Simulation summary

formula, space group, system, theory, remark, specific surface energy [J/m^2]
Sn₆CuAu₅, "P-31m, #162", "(10-10)-oriented surface, 6.4 Å film", LDA, -, 1.08
WZr₂Ge₂, "P4/mbm, #127", "(100)-oriented surface, 10.2 Å film", WC, doubtful: it includes the strain energy of another functional's geometry, 2.46
SrHfPt, P4/nmm, "(100) surface, 4.7 Å film", r²SCAN+SOC, doubtful: it includes the strain energy of another functional's geometry, 1.00
Cu₃Ag₄, "I4mm, #107", "(100)-oriented surface, 4.2 Å film", r²SCAN, -, 1.26
HgSn3SbAs, P21/m, "(100) surface, 8.7 Å film", PET-OMat-S (machine-learned potential), -, 0.21
PtTa₂, "I4/mmm, #139", "(001)-oriented surface, 12.7 Å film", PET-OMAD-S (machine-learned potential), -, 3.40
PtRh₄, "I4/m, #87", "(101)-oriented surface, 9.7 Å film", vdW-DF3-opt1, doubtful: it includes the strain energy of another functional's geometry, 2.80
Co5Ni, P-62m, "(10-10) surface, 7.4 Å film", BEEF-vdW, doubtful: it includes the strain energy of another functional's geometry, 2.59
Zn₄LaMg₂, "I4/mmm, #139", "(100)-oriented surface, 10.4 Å film", SevenNet-l3i5 (machine-learned potential), -, 0.75
V6Au, R-3, "(10-10) surface, 16.1 Å film", r²SCAN, -, 2.50
BiAgCs₂Cl₆, "I4/m, #87", "(100)-oriented surface, 7.5 Å film", HSE06, doubtful: it includes the strain energy of another functional's geometry, 0.18
SnCa₄P, "P4/mmm, #123", "(101)-oriented surface, 8.2 Å film", HISS+SOC, doubtful: it includes the strain energy of another functional's geometry, 0.49